Calculated properties

DFT (r2SCAN) run on amorphous InGaZnO_x (In/Ga/Zn molar ratio 2/1/3), Zn atom (bonded to 4 O; 2.25 Å from the defect) at two interstitial H from a split H2 (charge 0; as one H on metal and a hydroxyl; the metals nearest to either H are Zn at 1.7 Å, Zn at 1.8 Å, Zn at 2.2 Å, In at 2.6 Å and In at 2.8 Å) (remark: such values missed their lab check; a learned potential made the glass) finished: quadrupole coupling C_Q of ⁶⁷Zn = 14.5 MHz, field-gradient asymmetry η = 0.46
DFT (r2SCAN) run on amorphous gallium zinc oxide with an atomic Ga:Zn ratio of 2:1, Zn atom (bonded to 5 O; to 6 O without the defect; 3.60 Å from the defect) at an O vacancy holding one H (charge +1; as H on metal; the missing O was bonded to 3 Ga; nearest metals Ga at 1.7 Å, Ga at 2.1 Å, Ga at 3.0 Å, Ga at 3.0 Å and Zn at 3.1 Å) (remark: such values missed their lab check; a learned potential made the glass) finished: quadrupole coupling C_Q of ⁶⁷Zn = 18.3 MHz, field-gradient asymmetry η = 0.70
LAK on r2SCAN geometries run on amorphous In-Zn oxide (In:Zn = 1:5), Zn atom (bonded to 4 O; 3.77 Å from the defect) at interstitial H (charge -1; as H on metal; nearest metals Zn at 1.7 Å, Zn at 1.7 Å, Zn at 2.1 Å, Zn at 2.6 Å and In at 3.1 Å) (remark: such values missed their lab check; a learned potential made the glass; usually not the lowest form at this charge) finished: quadrupole coupling C_Q of ⁶⁷Zn = 22.8 MHz
HSE06 on r2SCAN geometries run on amorphous In-Ga-Zn oxide (In:Ga:Zn = 1:3:6), Zn atom (neighbours O at 1.94, 1.97 and 2.05 Å; H at 1.62 Å; nearest metal Ga at 3.10 Å; 1.62 Å from the defect) at an O vacancy with one H 3.6 Å away (charge -1; as H on metal; the missing O was bonded to 4 Zn; the metals nearest to the vacant site are Zn at 1.6 Å, In at 1.6 Å, Zn at 1.9 Å, Zn at 3.3 Å and Zn at 3.5 Å) (remark: such values missed their lab check; a learned potential made the glass; metals trap two of the electrons, and in HSE06 such forms are almost never as stable as charge +1) finished: quadrupole coupling C_Q of ⁶⁷Zn = 11.2 MHz, field-gradient asymmetry η = 0.13
LAK on r2SCAN geometries run on amorphous In-Zn oxide (In:Zn = 1:2), Zn atom (bonded to 4 O; 3.68 Å from the defect) at an O vacancy (charge 0; the missing O was bonded to 1 In and 3 Zn; nearest metals Zn at 1.5 Å, Zn at 1.7 Å, Zn at 1.8 Å, In at 2.8 Å and In at 2.9 Å) (remark: such values missed their lab check; a learned potential made the glass) finished: quadrupole coupling C_Q of ⁶⁷Zn = 14.9 MHz
r2SCAN with semicore states run on amorphous In-Ga-Zn oxide (In:Ga:Zn = 1:3:2), Zn atom (bonded to 3 O at 1.83 to 1.99 Å), defect-free, quenched sample 8 (remark: such values missed their lab check; a learned potential made the glass) finished: quadrupole coupling C_Q of ⁶⁷Zn = 49.5 MHz
DFT (r2SCAN) run on amorphous gallium zinc oxide with an atomic Ga:Zn ratio of 1:5, Zn atom (bonded to 4 O and 1 H; to 4 O without the defect; 1.88 Å from the defect) at an O vacancy with one H 2.8 Å away (charge -1; as H on metal; the missing O was bonded to 1 Ga and 2 Zn; the metals nearest to the vacant site are Zn at 1.5 Å, Ga at 1.6 Å, Zn at 1.9 Å, Zn at 3.2 Å and Zn at 3.5 Å) (remark: such values missed their lab check; a learned potential made the glass; metals trap two of the electrons, and in HSE06 such forms are almost never as stable as charge +1) finished: quadrupole coupling C_Q of ⁶⁷Zn = -9.9 MHz, field-gradient asymmetry η = 0.47
LAK on r2SCAN geometries run on amorphous InGaZnO_x (In/Ga/Zn molar ratio 1/1/2), Zn atom (bonded to 4 O at 1.90 to 2.04 Å), no defects, quench #8 (remark: such values missed their lab check; a learned potential made the glass) finished: quadrupole coupling C_Q of ⁶⁷Zn = -22.1 MHz
LAK on r2SCAN geometries run on amorphous InGaZnO_x (In/Ga/Zn molar ratio 2/1/2), Zn atom (bonded to 4 O at 1.86 to 2.02 Å), no defects, quench #7 (remark: such values missed their lab check; a learned potential made the glass) finished: quadrupole coupling C_Q of ⁶⁷Zn = 30.1 MHz
DFT (r2SCAN) run on amorphous In-Zn oxide (In:Zn = 1:3), Zn atom (bonded to 4 O; 2.43 Å from the defect) at interstitial H (charge -1; as a hydroxyl; nearest metals Zn at 2.3 Å, Zn at 2.4 Å, Zn at 2.4 Å, In at 2.7 Å and Zn at 2.8 Å) (remark: such values missed their lab check; a learned potential made the glass; it may ionize in a larger cell; metals trap two of the electrons, and in HSE06 such forms are almost never as stable as charge +1; includes a lasting rearrangement of the glass) finished: quadrupole coupling C_Q of ⁶⁷Zn = -15.9 MHz, field-gradient asymmetry η = 0.82
HSE06 on r2SCAN geometries run on amorphous indium zinc oxide with an atomic In:Zn ratio of 5:1, Zn atom (neighbours O at 1.93, 2.02 and 2.08 Å; H at 1.73 Å; nearest metal In at 3.09 Å; 1.73 Å from the defect) at an O vacancy holding one H (charge +1; as H on metal; the missing O was bonded to 2 In and 2 Zn; nearest metals Zn at 1.9 Å, In at 2.2 Å, In at 2.3 Å, Zn at 2.7 Å and In at 3.8 Å) (remark: such values missed their lab check; a learned potential made the glass) finished: quadrupole coupling C_Q of ⁶⁷Zn = -13.3 MHz, field-gradient asymmetry η = 0.17
HSE06 on r2SCAN geometries run on amorphous gallium zinc oxide with an atomic Ga:Zn ratio of 1:1, Zn atom (with a share of the trapped electrons; neighbours O at 1.96, 2.10 and 2.13 Å; nearest metal Ga at 2.59 Å; 1.66 Å from the defect) at an O vacancy (charge 0; the missing O was bonded to 2 Ga and 1 Zn; nearest metals Ga at 1.6 Å, Zn at 1.7 Å, Ga at 2.8 Å, Zn at 3.0 Å and Ga at 3.2 Å) (remark: such values missed their lab check; a learned potential made the glass) finished: quadrupole coupling C_Q of ⁶⁷Zn = 29.7 MHz, field-gradient asymmetry η = 0.89
DFT (r2SCAN) run on amorphous InGaZnO_x (In/Ga/Zn molar ratio 3/1/2), Zn atom (bonded to 4 O; to 5 O without the defect; 2.72 Å from the defect) at interstitial H (charge -1; as a hydroxyl; nearest metals In at 2.5 Å, In at 2.6 Å, Zn at 2.6 Å, Zn at 2.7 Å and Zn at 2.7 Å) (remark: such values missed their lab check; a learned potential made the glass; metals trap two of the electrons, and in HSE06 such forms are almost never as stable as charge +1; includes a lasting rearrangement of the glass) finished: quadrupole coupling C_Q of ⁶⁷Zn = 17.5 MHz, field-gradient asymmetry η = 0.81
LAK on r2SCAN geometries run on amorphous gallium zinc oxide with an atomic Ga:Zn ratio of 1:2, Zn atom (bonded to 3 O; 2.56 Å from the defect) at interstitial H (charge -1; as a hydroxyl; nearest metals Ga at 2.4 Å, Zn at 2.4 Å, Zn at 2.5 Å, Zn at 2.6 Å and Zn at 2.7 Å) (remark: such values missed their lab check; a learned potential made the glass; metals trap two of the electrons, and in HSE06 such forms are almost never as stable as charge +1) finished: quadrupole coupling C_Q of ⁶⁷Zn = -13.2 MHz
r2SCAN with semicore states run on amorphous InGaZnO_x (In/Ga/Zn molar ratio 2/3/1), Zn atom (bonded to 4 O at 1.86 to 2.08 Å), no defects, quench #3 (remark: such values missed their lab check; a learned potential made the glass; the sign means little, as η is near 1) finished: quadrupole coupling C_Q of ⁶⁷Zn = -24.0 MHz
LAK on r2SCAN geometries run on amorphous In-Zn oxide (In:Zn = 2:1), Zn atom (bonded to 4 O; 3.24 Å from the defect) at an O vacancy holding two H (charge 0; as two H on metals; the missing O was bonded to 2 In and 2 Zn; nearest metals Zn at 2.1 Å, In at 2.3 Å, In at 2.5 Å, In at 3.0 Å and Zn at 3.3 Å) (remark: such values missed their lab check; a learned potential made the glass; includes a lasting rearrangement of the glass; the sign means little, as η is near 1) finished: quadrupole coupling C_Q of ⁶⁷Zn = 9.2 MHz